DFT results

With LAK, we obtain for a neutral Co monovacancy (site 2 of 2) in Co3CuAl4 in P4/mmm (32-atom cell, from the pure elements) (remark: doubtful: it includes the strain energy of another functional's geometry) an E_form of 1.1 eV.